A 2D sheet of Sn2Si2S2TeSe5 was studied in PBE (remark: doubtful: it includes the strain energy of another functional's geometry), where its enthalpy of mixing from the two-dimensional end members SnSiSSe3 and SnSiSTe3 of the same structure type equals 15.01 meV atom⁻¹.